DFT-LDA run on SrPb4Se2S3 in Immm, orthorhombic (remark: doubtful) finished: effective mass of electrons = 0.20 m₀
r2SCAN+D3(BJ) run on Li2BaTe2 in P-3m1, trigonal finished: cell volume per atom = 31.0 Å³/atom
HSE06+D3(BJ) run on ZrMoS4 in Cm, monoclinic finished: ΔEf = -1.22 eV atom⁻¹
r2SCAN meta-GGA run on Mg2Cd3Se3S2 in Cm, monoclinic finished: static εr = 8.2
PET-OMat-S+D3(BJ) (machine-learned potential) run on B5PAs3Sb in R3m (remark: without LO-TO splitting) finished: highest-frequency Γ mode without LO–TO splitting = 770 1/cm
r2SCAN meta-GGA run on BiIn2SbTe6 in Pm, monoclinic, (001) biaxial strain, ε = -3% (remark: doubtful: the gap is so narrow that the bands may be crossed or inverted) finished: calculated direct gap Eg,dir = 0.374 eV
LDA (VWN) run on K2Li4LaAcAs4 in C2/m, monoclinic (remark: doubtful) finished: effective mass of electrons = 0.76 m₀
PET-MAD-S 1.6 (machine-learned potential) run on CuSn2As3 in Cc, monoclinic finished: bulk modulus K = 59 GPa
DFT (PBEsol) run on Ga3AlPAs3 in R3m, rhombohedral, (11-20) biaxial strain, ε = -1.2% finished: strain energy = 3.170 meV/atom, average in-plane stress (tensile positive) = -1.940 GPa
SevenNet-0 (machine-learned potential) run on ordered Ba0.5Sr0.5As in P-6m2, hexagonal finished: lowest optical-branch frequency at the BZ center (negative for an imaginary mode) = 74.71 1/cm
PET-MAD-S 1.6 (machine-learned potential) run on TiSiO4 in Cmmm finished: bulk modulus K = 255 GPa
DFT (PBEsol) run on La2AuAg3 in Pmm2 (remark: without LO-TO splitting) finished: highest-frequency Γ mode without LO–TO splitting = 163 1/cm